DFT results

PET-OMAD-S (machine-learned potential) run on CaLaY2Ru (P4/mmm), neutral Ca-on-La antisite, 30-atom cell, from the pure elements finished: ΔEf = 0.2 eV
TPSS run on Ga2Ge2O7 (C2/c) (remark: doubtful: it includes the strain energy of another functional's geometry) finished: formation energy from the elements = -1.7 eV/atom
LDA run on hexagonal Ag2 Au3 In3 (P63/mcm) finished: N(E) within ~0.4 eV of EF = 0.285 states/eV per atom
LDA run on cubic ordered Sr0.75Ca0.25O (Pm-3m) finished: formation energy from the elements = -3.1 eV/atom